Computed values

Crystal, Symmetry, System, Method, Remark, Result
rhombohedral Zn2Hg2CaTe5, R3m, -, DFT-PBEsol, -, theoretical E_g 0.2 eV
cubic InNiIrSc, F-43m, -, DFT-r2SCAN, -, formation enthalpy -0.6 eV per atom
orthorhombic PdCs2H3Cl, Amm2, -, AM05, without LO-TO splitting, highest phonon wavenumber at q = 0 (without LO–TO splitting) 2009 cm^-1
trigonal Ni2Pt7, P-31m, -, MEAM (force field), -, lowest ω_opt(Γ) (< 0 if imaginary) 75.00 cm^-1
BeCu2BrCl3, Cm, -1.6% biaxial strain in the (010) plane, GFN1-xTB (tight binding), -, "E_strain 1.772 meV/atom; average in-plane normal stress (+ tensile, − compressive) -0.782 GPa"
ZnPbP2, I-42d, +1% biaxial strain in the (001) plane, DFT (LDA), -, V/N 23 Å³/atom
rhombohedral SnY2Se, R-3m, -, DFT-PBEsol, -, V/N 26 Å³/atom
CsRbK2I4, P2/m, -, BEEF-vdW, -, V/N 53 Å³/atom
tetragonal ZnAuZr2, P4/mmm, -, DFT-PBEsol, -, lowest ω_opt(Γ) (< 0 if imaginary) 89.39 cm^-1
CsZn4BiAs2, P4/mmm, -2% uniaxial strain along [001], DFT-r2SCAN, -, theoretical E_g 0.0 eV
monoclinic AgBS2, P21, -, DFT (LDA), -, formation enthalpy -0.3 eV per atom
hexagonal ZnLaAs, P63/mmc, -, DFT-HSE06, -, bulk modulus B_0 74 GPa
tetragonal Zn2Cu2La, I4/mmm, "ε_biax = +3% in the (110) plane, all other strains zero", DFT-r2SCAN, -, "N(E) within ~0.2 eV of E_F 0.652 states/eV per atom; E_strain 16.06 meV/atom; average in-plane normal stress (+ tensile, − compressive) 4.395 GPa"
tetragonal Zn4W2TiSc5, I4mm, -, DFT-r2SCAN, -, formation enthalpy -0.1 eV per atom
rhombohedral BiCaBaBr, R-3m, -, DFT-r2SCAN, -, electron effective mass 0.67 m_e
orthorhombic HfSr2S4, Pbam, -, DFT-PBEsol, -, formation enthalpy -2.0 eV per atom
monoclinic Al2GaBN4, Pm, -, RPA@r2SCAN, -, formation enthalpy -1.1 eV per atom
rhombohedral TiAl2CaO6, R-3, -, PET-OMat-S (machine-learned potential), -, V/N 12 Å³/atom
tetragonal Ni2YMg2, I4/mmm, -, PET-OMat-S (machine-learned potential), without LO-TO splitting, highest phonon wavenumber at q = 0 (without LO–TO splitting) 344 cm^-1
paraelectric Al2BaO4, -, -0.75% uniaxial strain parallel to [1-100], B3LYP+SOC, without LO-TO splitting, highest phonon wavenumber at q = 0 (without LO–TO splitting) 955 cm^-1
rhombohedral CsGeH3, R3m, -, DFT-r2SCAN, -, bulk modulus B_0 11 GPa
monoclinic Mg4GeSe2S3, Cm, -, PET-OMAD-S (machine-learned potential), -, V/N 19 Å³/atom
Sc3Al2GaN6, P3m1, -, DFT-PBEsol, -, V/N 12 Å³/atom
trigonal B6SbP5, P31m, -, PET-OMat-S+D3(BJ) (machine-learned potential), -, V/N 12 Å³/atom
tetragonal SnAlKO4, I-4, -, DFT-HSE06, -, theoretical min. direct gap 4.894 eV
cubic SrGeF6, Fm-3m, -, DFT (LDA), doubtful, orientationally averaged effective hole mass (harmonic average) 6.731 m_e
tetragonal CuAuSrSi2, I-4m2, -, HSE12s+SOC, -, theoretical E_g 0.0 eV
monoclinic Zn2Ag4CaSr5, C2/m, 8 GPa, DFT-r2SCAN, -, a-axis length 10.31 Å; lattice parameter b 7.195 Å; c 8.206 Å; ρ_calc 5.975 g/cc; avg. NN distance r_NN 3.093 Å; d_min(Zn–first shell) 3.136 Å
orthorhombic ZnHgSe2, Pna21, -, Stillinger-Weber (force field), -, Voigt–Reuss–Hill shear modulus 22.67 GPa; VRH Young's modulus 60.15 GPa; frequency of the highest optical mode at Γ in the computed cell 316.3 cm^-1; Poisson's ratio (Voigt–Reuss–Hill average) 0.327; longitudinal sound velocity v_l (polycrystalline) 3.561 km s⁻¹; polycrystalline transverse sound velocity 1.806 km s⁻¹
tetragonal La2Pd2PBiO2, P4mm, 2.5 GPa, OFR2, -, N(E) within ~0.2 eV of E_F 0.476 states/eV per atom
monoclinic GaAl2InTeSe3, Cm, -, rev-vdW-DF2, -, electron effective mass 0.16 m_e
tetragonal GaAg2BS4, I-4, -, DFT-HSE06, -, theoretical E_g 2.8 eV